Simulation summary

Crystal; Symmetry; Case; Theory; Result
Tb3Ta2B10; P6/mmm; -; DFT (PBE); "mass density 9.73 g/cm^3; decomposition energy ΔE_d (compound minus competing phases) -23 meV per atom; Fermi-level density of states 0.17 per eV per atom"
Th2O(PO4)2; C2/m; temperature: 1200; PET-MAD corrected by r2SCAN, by classical dynamics at 300 K; linear thermal expansion coefficient at 300 K from molecular dynamics with a DFT-corrected potential -2.2 10⁻⁶/K